Simulation summary

Calculations on Zr2ZnAl [Pmmm] with SevenNet-0 (machine-learned potential) yield a B0 of 95 GPa.
With SevenNet-0 (machine-learned potential), we obtain for Sc2RuCo [P4/mmm] a B0 of 151 GPa.
With DFT-PBEsol, we obtain for BaAuSn [P6_3/mmc] a B0 of 47 GPa.
With PET-OMAD-S (machine-learned potential), we obtain for ScCd2 [P6/mmm] a B0 of 69 GPa.
With rVV10+SOC, we obtain for PoAl2S4 [I4/m] a B0 of 24 GPa.
Calculations on TaTiSi2C4 [P3m1] with DFT-PBEsol yield a B0 of 200 GPa.
Calculations on MgYAlPb2 [P3m1] with DFT-HSE06 yield a B0 of 52 GPa.
Calculations on Ba3HfTi2P6 [C2/m] with DFT-PBEsol yield a B0 of 76 GPa.
With DFT-HSE06, we obtain for Ca2HfZrAs4 [P2/m] a B0 of 77 GPa.
With DFT-PBEsol, we obtain for Ca3MgSe4 [Imm2] a B0 of 42 GPa.
Calculations on BaAg3Ga [I4mm] with DFT-PBEsol yield a B0 of 60 GPa.
Calculations on CdSnTeO6 [P312] with DFT-PBEsol yield a B0 of 118 GPa.